First-principles data

Task: estimate the DFT (LDA) result for layered hexagonal (held flat) ZnO with Na on 4.17% of the cation sites and In on 4.17% of the cation sites (stress-free, one quasi-random Zn44Na2In2O48 cell) (remark: not checked against measurements).
Answer: lattice constant a 3.402 Å and lattice constant c 4.424 Å

Q: What does r2SCAN-D4//ωB97X-D3(BJ) give for the gas-phase dissociative electron attachment e⁻ + SePh2 → SePh + Ph⁻ (remark: not checked against measurements)?
A: The thermochemical threshold energy at 0 K is 1.99 eV.

Task: estimate the DFT-r2SCAN result for the Y$_{Sn}$–Y$_{Sn}$ pair in α-tin monoxide (charge 0, atom: Y with 5 O at 2.17 to 2.28 Å, part of the defect).
Answer: Bader charge of Y (ground state) 2.17 e

Q: What does r2SCAN+rVV10//rev-vdW-DF2 give for the cleavage of CH$_{3}$CH$_{2}$CH$_{3}$* into CH$_{3}$CHCH$_{3}$* and H* on the Al/Cu-terminated (101) surface of θ-phase CuAl$_{2}$ (remark: the same calculation in rev-vdW-DF2 missed its lab check)?
A: The activation barrier from the adsorbed reactant is 1.39 eV and the energy of the transition state relative to the gas-phase reactant is 1.12 eV.